First-principles data

Crystal, Space group, Case, lab value, Theory, Remark, Result
LaMg2Ru3Si3, P4/nmm, -, -, r2SCAN, -, formation energy from the elements -0.62 eV atom⁻¹
LiZnGaAs2, "P-4m2, no. 115", -, -, r2SCAN+rVV10, -, V/N 19.2 A^3/atom
half-Heusler HfRhAs, F-43m, (111) surface, -, r2SCAN, may be polar, surface energy 1.95 J m-2
cupric oxide, "P-1, no. 2", -, CuO (C2/c): formation enthalpy = -157 kJ/mol (298 K), r2SCAN+U+rVV10, -, formation energy from the elements -0.77 eV atom⁻¹
NaAlSi, "P4/nmm, no. 129", -, -, r2SCAN, -, G-modulus 28 GPa; elastic modulus 68 GPa
Ba2Ca13Pt6In3, "C2/m, no. 12", -, -, PBEsol, -, G-modulus 19 GPa; elastic modulus 49 GPa
Ca3Pd15Bi2, "P-6m2, no. 187", -, -, r2SCAN, -, mass per unit volume 10.34 g/cm^3; ΔE vs. competing phases 28 meV/atom; E_coh per atom 4.04 eV atom⁻¹; density of states at the Fermi level 0.51 per eV per atom
Cd4AlCrO(BF4)4F11, P1, -, -, r2SCAN+rVV10, -, formation energy from the elements -2.83 eV atom⁻¹
LaAc3O6, "P-3m1, no. 164", (02-21) face, -, "HSE06, as a correction to r2SCAN", -, HSE06 ionization potential of the most stable surface 5.51 eV; EA (HSE06) 0.42 eV
Na2InAlSe4, I-42m, -, -, r2SCAN, -, formation energy from the elements -1.09 eV atom⁻¹
CaZn(CO3)2, P-4n2, -, -, r2SCAN, -, V/N 12.0 A^3/atom
Ni2SnAs, Pbcm, -, -, r2SCAN+rVV10, -, V/N 15.2 A^3/atom
Ge9Se16F4, "P1, no. 1", -, -, r2SCAN+rVV10, -, mass per unit volume 4.41 g/cm^3; ΔE vs. competing phases 16 meV/atom; E_coh per atom 3.55 eV atom⁻¹
CsTa3O6, "P63/mcm, no. 193", (0001) face, -, r2SCAN, -, surface energy 0.31 J m-2
Y5Ag2Bi, I4/mcm, "neutral Bi vacancy, Bi-rich", -, PBEsol, -, ΔE_f 3.61 eV
CoRuPd, "R-3m, no. 166", -, -, r2SCAN, -, formation energy from the elements 0.10 eV atom⁻¹
CeNi2O4, "P4/nmm, no. 129", -, -, r2SCAN+U, -, calculated energy gap 0.66 eV
Mn4FeCo3, Immm, (013) surface, -, r2SCAN, -, surface energy 2.25 J m-2
Mn2CoSn, Imm2, (112) surface, -, RPBE, relaxed again to an a axis 9% longer than its try's, DFT (RPBE) adsorption energy for H* -0.64 eV; DFT (RPBE) adsorption energy for S* -1.94 eV; RPBE adsorption energy difference E_ads(H) − E_ads(S) 1.30 eV
La2Bi9SnO2Se7, "Cm, no. 8", -, -, r2SCAN, -, V/N 30.0 A^3/atom
SrAu2F8, "P4/nnc, no. 126", -, -, r2SCAN+rVV10, -, magnetization M 0.00 Bohr magnetons per atom
LiLuHf4Zr15O39, "P1, no. 1", -, -, r2SCAN, -, magnetization M 0.00 Bohr magnetons per atom
CoNiGa3, P3m1, -, -, r2SCAN, -, mass per unit volume 8.06 g/cm^3; ΔE vs. competing phases 15 meV/atom; E_coh per atom 3.88 eV atom⁻¹; density of states at the Fermi level 0.49 per eV per atom
Cd2Cr3IrS8, "P4332, no. 212", (100) face, -, the study of adsorption in HSE06+D4 (starting from r2SCAN's structures), -, energy of adsorption of hydrogen from D4-corrected HSE06 -0.39 eV
PdCu47Ge6, "P-6, no. 174", (10-11) face, -, r2SCAN, -, surface energy 1.45 J m-2
KSr2Nb3Os8Sn5, "P4/mmm, no. 123", -, -, r2SCAN, -, bulk modulus 51 GPa
Zr4Co7Ga, Amm2, -, -, r2SCAN, -, mass per unit volume 8.18 g/cm^3; ΔE vs. competing phases 60 meV/atom; E_coh per atom 5.15 eV atom⁻¹; density of states at the Fermi level 0.82 per eV per atom
LaNi4Ru, "Cmmm, no. 65", (201) face, -, r2SCAN, -, electron work function 3.69 eV
ScHfFe4, "P63mc, no. 186", -, -, r2SCAN, -, bulk modulus 142 GPa
BeCN2, "P-1, no. 2", "V_Be (q = 0), Be-rich", -, r2SCAN, -, ΔE_f 2.42 eV
Li2CuAl4Si2, "I4/mmm, no. 139", -, -, r2SCAN, -, formation energy from the elements -0.19 eV atom⁻¹
sodium trititanate, "P21/m, no. 11", (100) face, -, r2SCAN, -, surface energy 0.63 J m-2